Calculated properties

Crystal; Space group; Method; Ionisation energy [eV]
(001) F8 Na1 O4 Rb4 V1 W1 surface; No. 11; r2SCAN+rVV10; 5.88
(100) O3 Sr2 Zn1 surface; No. 71; r²SCAN; 2.91